Computed values

r2SCAN, from the Fermi surface run on niobium indium carbide MAX phase finished: mean plasma frequency = 4.19 eV